Calculations on BaAu6Ge (R-3m) with r2SCAN meta-GGA yield a DOS(E_F) (with SOC) of 0.36 per eV per atom.
With r2SCAN meta-GGA, we obtain for Pd3Sn2 (Ibam) a DOS(E_F) (with SOC) of 0.41 per eV per atom.